Simulation summary

crystal, symmetry, case, theory, remark, H − H(P3121) [meV per atom]
tetragonal SiO₂ (silica), I4₁/amd, at 9 GPa, TPSS, doubtful: it includes the strain energy of another functional's geometry, -15.15